Calculated properties

Formula & Space group & Case & Method & Remark & Result & experiment \\
\hline
SnAlCu6 & Pmm2, no. 25 & neutral vacancy on the copper sublattice (VCu) (site 2 of 4), 32-atom cell & GGA-PBEsol & - & average outward displacement of the defect's nearest neighbors -0.017 angstrom; largest displacement of a host atom 0.145 angstrom & - \\
Hf2TiN3 & P-3m1 & (10-10) surface, 8.1 Å film & GGA-PBEsol & - & surface energy 3.01 J m⁻² & - \\
NiTiGe2 & Pmn21, no. 31 & - & r²SCAN & - & volume 14.7 Å^3/atom & - \\
AlIn2As3 & I-4m2, no. 119 & neutral arsenic on the indium site (AsIn), 30-atom cell & GGA-PBE & - & average outward displacement of the defect's nearest neighbors -0.018 angstrom; largest displacement of a host atom 0.031 angstrom & - \\
Cr3Ag2S6Te & P-62m, no. 189 & - & GGA-PBEsol & - & a 5.388 angstrom; lattice constant c 7.928 angstrom; mass density 5.763 g/cm3; avg. NN distance rNN 2.349 angstrom; mean S–neighbor distance (3 nearest neighbors) 2.277 angstrom & - \\
(10-10) MoN surface & P63/mmc, no. 194 & 7.4 Å film & GGA-PBEsol & - & surface energy 2.37 J m⁻² & - \\
(100) VMnO4 surface & Cmmm, no. 65 & 12.7 Å film & GGA-PBE & - & avg. NN distance rNN 1.841 angstrom; slab thickness between the outermost nuclei 12.25 angstrom; shortest interatomic contact 1.734 angstrom & - \\
ordered WGe0.5Si1.5 & Cmmm, no. 65 & neutral vacancy on the silicon sublattice (VSi) (next to 2 Ge, 3 Si and 5 W), 24-atom cell & r2SCAN+D3(BJ)+SOC & - & DOS near EF (about ±0.4 eV) 0.309 states/eV per atom & - \\
(10-10) hcp Ir surface & P63/mmc, no. 194 & 14.3 Å film & WC & doubtful: it includes the strain energy of another functional's geometry & surface energy 2.64 J m⁻² & - \\
Ga4Se3S & - & neutral Se-on-Ga antisite (site 4 of 4) in a sheet, 32-atom cell & r²SCAN & - & theoretical maximum bandgap in the neighbourhood of the Fermi energy 0.897 eV; theoretical energy gap between occupied and unoccupied states 0.276 eV & - \\
β-CdH2O2 & - & nanosheet, 4 layers & r2SCAN+rVV10 & doubtful & directionally averaged hole effective mass (harmonic mean) 1.055 m_0 & - \\
AuTl2 & I4/mcm & (101) surface, 8.9 Å film & r²SCAN & - & WF 3.71 eV & - \\
NiTe2 & Pa-3, no. 205 & chromium atom occupying a nickel lattice site (CrNi), 1 in 8 & r²SCAN & - & a 6.432 angstrom; mean dopant–neighbour distance over the 6 closest atoms 2.736 angstrom; atomic volume change ΔΩ/Ω0 2.192 % & - \\
YScTa2Ga4As4 & C222 & - & r2SCAN+rVV10 & doubtful: it includes the strain energy of another functional's geometry & excess enthalpy over a mechanical mixture of F222 ScTaGa2As2 and F222 YTaGa2As2 1.815 meV atom⁻¹ & - \\
(0001) beta-Si3N4 surface & - & 4.4 Å film & PBE+D3(BJ) & - & E_vac − E_CBM 4.61 eV & Si3N4 (amorphous): electron affinity 2.1 eV \\
(10-10) wurtzite GaAs surface & - & 17.5 Å film & r²SCAN & - & surface energy 0.62 J m⁻² & GaAs (zinc-blende, F-43m): surface energy 0.86 J/m² ((110) face) \\
NbTaSc2Ba4O12 & I4/mmm, no. 139 & - & revPBE & doubtful: it includes the strain energy of another functional's geometry & excess enthalpy over a mechanical mixture of P4/mmm Ba2ScTaO6 and P4/mmm Ba2ScNbO6 0.006 meV atom⁻¹ & - \\
CSi3 & P3m1, no. 156 & arsenic atom occupying a carbon lattice site (AsC) (site 1 of 2), 1 in 8 & GGA-PBEsol & - & DOS near EF (about ±0.4 eV) 0.163 states/eV per atom & - \\
PtAsBr & P3m1 & - & PBE+D3(BJ) & - & a 3.628 angstrom; lattice constant c 5.767 angstrom; mass density 8.841 g/cm3; avg. NN distance rNN 2.559 angstrom; mean interlayer spacing ⟨d⟩ 5.767 angstrom & - \\
SnCa2Ge2 & P4/mbm, no. 127 & neutral vacancy on the calcium sublattice (VCa), 30-atom cell & r²SCAN & - & average outward displacement of the defect's nearest neighbors -0.022 angstrom; largest displacement of a host atom 0.068 angstrom & - \\
VPtNi & Imm2 & (010) surface, 3.7 Å film & GGA-PBE & - & theoretical Eg 0.00 eV & - \\
alpha-HfNCl & - & nanosheet, 2 layers & PBE+D3(BJ) & - & avg. NN distance rNN 2.286 angstrom; distance between the outermost atomic planes 13.64 angstrom; mean interlayer spacing ⟨d⟩ 8.043 angstrom & - \\
TaHfS2Te2 & P2/m, no. 10 & - & PBE+D3(BJ) & - & a 6.194 angstrom; lattice parameter b 3.541 angstrom; lattice constant c 6.420 angstrom; mass density 8.037 g/cm3; avg. NN distance rNN 2.598 angstrom; conventional unit cell angle β 95.12 ° & - \\
(110) Zn2Th3La surface & Fmm2, no. 42 & 4.8 Å film & r2SCAN+SOC & - & WF 3.11 eV & - \\